DFT results

crystal, symmetry, system, functional, result
Sc-Zr-Al compound Sc3ZrAl4, Pmma, -, r2SCAN, Fermi-level DOS projected onto Sc 3d orbitals (per eV per Sc atom) 0.70; Fermi-level DOS projected onto Zr 4d orbitals (per eV per Zr atom) 1.20; Fermi-level DOS projected onto Al 3p orbitals (per eV per Al atom) 0.19
La8As3PTe4, R-3m, -, r2SCAN+rVV10, EFG tensor eigenvalue Vzz for As 1.00 ×10²¹ V/m²; ηQ(As) 0.10; As NQCC (absolute value) 7.53 MHz; max. NQR freq. (As) 3.77 MHz; EFG tensor eigenvalue Vzz for P 0.39 ×10²¹ V/m²; ηQ(P) 0.00
LaTaNbIr2, I-4m2, 193Ir Mössbauer spectrum, r2SCAN, Ir isomer shift δ (vs. Ir metal) 2.70 mm/s
SrCaZnF6 (strontium calcium zinc fluoride), P-31c, -, HSE06, "theoretical smallest direct band-gap energy Eg,dir 7.79 eV; theoretical Eg (with SOC) 7.78 eV"